Simulation summary

Compound; Symmetry; System; Theory; Remark; Isotropic ²⁹Si hyperfine coupling a [MHz]; Axial ²⁹Si hyperfine coupling b (A∥ = a + 2b) [MHz]
diamond cubic Si; Fd3̄m; Moᵢ defect, charge +1, spin 1/2, about C3v symmetry, nucleus: Si with 4 Si at 2.34 to 2.39 Å and 1 Mo at 2.49 Å, 2.49 Å from the atom with the most spin; PBEsol on HSE06 geometries; "sensitive to the k-mesh; rough, as it's sensitive to the k-mesh; the isotropic part lacks core polarization"; 4.69; -1.07